DFT results

1. zinc-blende BP in F-43m, Si on B's site: HSE06 hybrid DFT (remark: further charges may be stable) trap level E_t − E_v (+1/0) 1.91 eV, trap depth E_c − E_t (+1/0) 0.06 eV
2. 15R-ZnS, zinc self-interstitial: HSE06 hybrid DFT trap level E_t − E_v (+2/+1) 2.33 eV, trap depth E_c − E_t (+2/+1) 1.10 eV, trap level E_t − E_v (+1/0) 2.47 eV, trap depth E_c − E_t (+1/0) 0.95 eV
3. HgP2 in P43212, germanium-for-phosphorus substitution, Wyckoff 8b, (x, y, z) = (0.19, 0.71, 0.43): DD-RSH-CAM (remark: further charges may be stable) trap level E_t − E_v (0/-1) 0.44 eV, trap depth E_c − E_t (0/-1) 1.33 eV
4. MgGeN2 in I-42d, nitrogen on the germanium site: HSE06 hybrid DFT trap level E_t − E_v (+1/0) 2.36 eV, trap depth E_c − E_t (+1/0) 1.60 eV, trap level E_t − E_v (0/-1) 3.04 eV, trap depth E_c − E_t (0/-1) 0.92 eV
5. Bi2O2(SO4) in C2/c, carbon-for-oxygen substitution, frac. coords [0.09, 0.36, 0.78], Wyckoff symbol 8f: DD-RSH-CAM (remark: further charges may be stable) trap level E_t − E_v (+4/-2) 2.97 eV, trap depth E_c − E_t (+4/-2) 1.83 eV
6. Cu2InGaS4 in I-4, silicon-for-gallium substitution: r²SCAN with HSE06 band edges trap level E_t − E_v (+1/0) 1.65 eV, trap depth E_c − E_t (+1/0) 0.02 eV
7. Sr4Nb2O9 in P63/m, oxygen self-interstitial: r²SCAN with HSE06 band edges (remark: further charges may be stable) trap level E_t − E_v (0/-1) 2.40 eV, trap depth E_c − E_t (0/-1) 3.02 eV, trap level E_t − E_v (-1/-2) 2.70 eV, trap depth E_c − E_t (-1/-2) 2.71 eV
8. AlN, nitrogen on the aluminum site: DD-RSH-CAM trap level E_t − E_v (-3/-4) 6.10 eV, trap depth E_c − E_t (-3/-4) 0.37 eV
9. Ba(OH)Br in Pnma, bromine vacancy: DD-RSH-CAM trap level E_t − E_v (+1/0) 5.77 eV, trap depth E_c − E_t (+1/0) 1.77 eV, trap level E_t − E_v (0/-1) 6.62 eV, trap depth E_c − E_t (0/-1) 0.92 eV
10. quartz-type BAsO4 in P3121, C on O's site, site 6c at 0.13 0.72 0.29: HSE06 hybrid DFT (remark: further charges may be stable) trap level E_t − E_v (-1/-2) 5.30 eV, trap depth E_c − E_t (-1/-2) 1.27 eV
11. WOF4 in I4, interstitial H: HSE06 hybrid DFT (remark: further charges may be stable) trap level E_t − E_v (+1/0) 4.83 eV, trap depth E_c − E_t (+1/0) 1.45 eV
12. MgBeO2 in Pna21, interstitial hydrogen: r²SCAN with HSE06 band edges trap level E_t − E_v (+1/-1) 4.59 eV, trap depth E_c − E_t (+1/-1) 1.96 eV
13. AgGaTe2 in I-42d, N on Te's site: r²SCAN+rVV10 with HSE06 band edges trap level E_t − E_v (0/-1) 0.03 eV
14. 4H-SiC, gallium–phosphorus complex (Ga_Si–P_C): HSE06 hybrid DFT (remark: at or just beyond a band edge in HSE06) trap level E_t − E_v (+1/0) -0.07 eV, trap depth E_c − E_t (+1/0) 3.21 eV
15. chalcopyrite CuGaSe2 in I-42d, Cu vacancy: HSE06 hybrid DFT trap level E_t − E_v (0/-1) 0.05 eV, trap depth E_c − E_t (0/-1) 1.37 eV
16. CsSmSiS4 in P212121, nitrogen-for-sulfur substitution, 4a site at (0.11, 0.25, 0.85): HSE06 hybrid DFT (remark: 4f levels left out) trap level E_t − E_v (+1/0) 1.10 eV, trap depth E_c − E_t (+1/0) 2.72 eV, trap level E_t − E_v (0/-1) 1.17 eV, trap depth E_c − E_t (0/-1) 2.65 eV